According to HSE06@PBE, MgZnO2 [P3m1] (P3m1 order with 50% unlike pairs) has a calculated E_gap of 3.47 eV. Experiment gives Mg0.5Zn0.5O (alloy) a band gap of 4.5 eV (film, metastable solid solution).

According to HSE03, Sn3Si (tin silicide) [#156] (biaxial ε_∥ = -2%, (0001) plane) (remark: doubtful: the step to a band edge, which was taken from another method's bands, may not hold here) has a calculated E_gap of 0.16 eV.